Calculated properties

[DFT (r2SCAN)] SiO₂ with a Pt₃Au overlayer (remark: a learned potential made the glass): effective workfunction Φ_eff = 5.114 eV, Φ_m,vac (separated metal slab) = 5.410 eV, work per unit area to separate the interface without relaxation = 0.333 J m⁻²
[DFT (r2SCAN)] NiSi(212)/Si(001) contact with In dopant atoms on interfacial Si sites, 1.69×10¹⁴ cm⁻² (remark: an idealized interface; this method failed its lab check): barrier height for electrons (Φ_B,n) = 0.53 eV, barrier height for hole injection from the contact = 0.25 eV
[r2SCAN+rVV10] P41212 Ti5Si4(001) on F-43m BAs(100): shortest nearest-neighbor distance across the interface = 2.08 Å, dipole potential step across the interface = -0.98 eV
[HSE06 + spin-orbit coupling] junction between CdSe₀.₁₂₅S₀.₈₇₅ and MgSe grown on InP(001): barrier height for electrons going from the first layer to the second layer = 1.242 eV, barrier height for holes going from the first layer to the second layer = 0.313 eV, computed energy gap of the first layer = 1.969 eV, computed energy gap of the second layer = 3.524 eV